{"compound": "NbMo", "space_group": "Imma", "method": "optPBE-vdW", "DOS within ~0.2 eV of EF [states/eV per atom]": 0.614, "average Fermi velocity [10⁵ m/s]": 6.627, "direction-averaged Drude plasma frequency [eV]": 7.298, "product of resistivity and electron mean free path, averaged over directions [10⁻¹⁶ Ω m²]": 7.334}
{"compound": "tetragonal Ag4IrCu", "space_group": "I422, No. 97", "method": "LDA", "DOS within ~0.2 eV of EF [states/eV per atom]": 0.489}